DFT results

- Ba2MgGe2O7 [P-421m]: r2SCAN meta-GGA highest mode slope 9.2 cm-1/GPa, highest mode Gruneisen parameter 0.89, least Gruneisen parameter of modes from 50 cm-1 0.23, bulk modulus 81 GPa
- CaMg3Si4O12 [C2]: r2SCAN meta-GGA highest mode slope 6.3 cm-1/GPa, highest mode Gruneisen parameter 0.56, bulk modulus 95 GPa